First-principles data

ruthenium metal (Ru) in P6<sub>3</sub>/mmc, kink site along the close-packed step edges (alternately A and B) on the (0001) face, averaged over type A and type B step edges, derived from high-index (-1 4 -3 25) without reconstruction, 9.4 Å between kinks, terraces of width 8.3 Å by DFT (PBEsol) -> lowering of the kink energy by relaxation 19 meV, number of missing neighbours per kink (within 3.15 Å, beyond the straight step's) 1